DFT results

transition-state theory on r2SCAN+rVV10 gives MoCl5 adsorbed on a full inhibitor layer of aniline (bound by aniline → C6H6N* + ½ H2; 2.7 per nm²), less one molecule per cell, on bare W(110) (1.48 nm² cell) (remark: not checked against measurements; with estimated vibrations) an Arrhenius desorption activation energy of the intact molecule at 400 °C of 5.13 eV, a log10 A (s⁻¹), molecular desorption, 400 °C of 18.7, a decadic logarithm of the molecular desorption rate constant in s⁻¹ at 250 °C of -30.8, a decadic logarithm of the molecular desorption rate constant in s⁻¹ at 400 °C of -19.7 and a decadic logarithm of the molecular desorption rate constant in s⁻¹ at 550 °C of -12.7.
transition-state theory on optB88-vdW//r2SCAN+rVV10 gives H2 adsorbed on amorphous Al₂O₃ at 7.2 OH·nm⁻² bearing the O-Ru(C₆H₆)(chd·H)* species left when Ru(C₆H₆)(chd) reacts with O-H* and the H goes onto the chd ring (A = 1.11 nm² per cell) (remark: not checked against measurements; one patch of a glass that a learned potential made; the slab has a lower form) an Arrhenius desorption activation energy of the intact molecule at 250 °C of 0.06 eV, a decadic logarithm of the molecular desorption rate constant in s⁻¹ at 150 °C of 12.4, a decadic logarithm of the molecular desorption rate constant in s⁻¹ at 250 °C of 12.6, a decadic logarithm of the molecular desorption rate constant in s⁻¹ at 350 °C of 12.7 and a decadic logarithm of the molecular desorption rate constant in s⁻¹ at 450 °C of 12.7.
transition-state theory on r2SCAN+rVV10 predicts that MoCl5 adsorbed on a full inhibitor layer of aniline (bound by aniline → C6H6N* + ½ H2; 3.9 per nm²), less one molecule per cell, on Mo(110) + (2×1)-O(3-fold hollow) at θ = 1/2 (A = 1.82 nm² per cell) (remark: not checked against measurements; the adsorbed precursor is ionized, so this holds only at about one per cell; with estimated vibrations) has an Arrhenius desorption activation energy of the intact molecule at 400 °C of 1.22 eV, a log10 A (s⁻¹), molecular desorption, 400 °C of 16.8, a decadic logarithm of the molecular desorption rate constant in s⁻¹ at 250 °C of 5.1, a decadic logarithm of the molecular desorption rate constant in s⁻¹ at 400 °C of 7.7 and a decadic logarithm of the molecular desorption rate constant in s⁻¹ at 550 °C of 9.4.
transition-state theory on r2SCAN+rVV10 gives methoxo(methyl)bis(methylcyclopentadienyl)hafnium adsorbed on a full inhibitor layer of ethanol (bound by EtOH + OH* → C2H5O* + H2O; 5.9 per nm²), less one molecule per cell, on amorphous HfO2 with 6.7 OH per nm² (1.19 nm² cell) (remark: not checked against measurements; one patch of a glass that a learned potential made; with estimated vibrations) an Arrhenius desorption activation energy of the intact molecule at 250 °C of 0.84 eV, a log10 A (s⁻¹), molecular desorption, 250 °C of 18.8, a decadic logarithm of the molecular desorption rate constant in s⁻¹ at 150 °C of 8.7, a decadic logarithm of the molecular desorption rate constant in s⁻¹ at 250 °C of 10.6 and a decadic logarithm of the molecular desorption rate constant in s⁻¹ at 350 °C of 11.9.
transition-state theory on r2SCAN+rVV10 predicts that bis(1-dimethylamino-2-propoxo)nickel adsorbed on amorphous SiO2 with 4.1 OH per nm² (1.45 nm² cell) (remark: not checked against measurements; one patch of a glass that a learned potential made; the slab has a lower form) has an Arrhenius desorption activation energy of the intact molecule at 250 °C of 1.91 eV, a log10 A (s⁻¹), molecular desorption, 250 °C of 19.1, a decadic logarithm of the molecular desorption rate constant in s⁻¹ at 150 °C of -3.7, a decadic logarithm of the molecular desorption rate constant in s⁻¹ at 250 °C of 0.7, a decadic logarithm of the molecular desorption rate constant in s⁻¹ at 350 °C of 3.6 and a decadic logarithm of the molecular desorption rate constant in s⁻¹ at 450 °C of 5.7.
transition-state theory on r2SCAN+rVV10 gives tetrakis(dimethylamido)hafnium adsorbed on a full inhibitor layer of bis(dimethylamino)dimethylsilane (bound by SiMe2(NMe2)2 → SiC4H12N* + C2H6N*; 1.3 per nm²) on clean distorted cubic-phase TaN(100) (A = 1.54 nm² per cell) (remark: not checked against measurements; its electronic state is in doubt; the ideal slab's distortion is peculiar to this cell; with estimated vibrations) an Arrhenius desorption activation energy of the intact molecule at 250 °C of 0.76 eV, a log10 A (s⁻¹), molecular desorption, 250 °C of 19.1, a decadic logarithm of the molecular desorption rate constant in s⁻¹ at 150 °C of 10.0, a decadic logarithm of the molecular desorption rate constant in s⁻¹ at 250 °C of 11.8 and a decadic logarithm of the molecular desorption rate constant in s⁻¹ at 350 °C of 12.9.
transition-state theory on rev-vdW-DF2//r2SCAN+rVV10 gives bis(ethylcyclopentadienyl)manganese adsorbed on pristine Ru(0001) (A = 1.01 nm² per cell) (remark: this method missed its lab check on desorption; crowded by its periodic images; the adsorbed molecule has a nearly broken bond; the gas's spin state is unsure) an Arrhenius desorption activation energy of the intact molecule at 250 °C of 4.34 eV, a decadic logarithm of the molecular desorption rate constant in s⁻¹ at 150 °C of -30.0, a decadic logarithm of the molecular desorption rate constant in s⁻¹ at 250 °C of -20.1, a decadic logarithm of the molecular desorption rate constant in s⁻¹ at 350 °C of -13.4 and a decadic logarithm of the molecular desorption rate constant in s⁻¹ at 450 °C of -8.6.
transition-state theory on ωB97M-V//r2SCAN+rVV10 gives H2 adsorbed on hydroxylated monoclinic ZrO2(-111), with 4.5 bridging OH per nm², carrying the product of Mo(C6H6)2 → Mo(C6H6)* + C6H6 (A = 1.33 nm² per cell) (remark: not checked against measurements; the precursor's own reaction is doubtful) an Arrhenius desorption activation energy of the intact molecule at 250 °C of 0.04 eV, a decadic logarithm of the molecular desorption rate constant in s⁻¹ at 150 °C of 12.7, a decadic logarithm of the molecular desorption rate constant in s⁻¹ at 250 °C of 12.8, a decadic logarithm of the molecular desorption rate constant in s⁻¹ at 350 °C of 12.8 and a decadic logarithm of the molecular desorption rate constant in s⁻¹ at 450 °C of 12.8.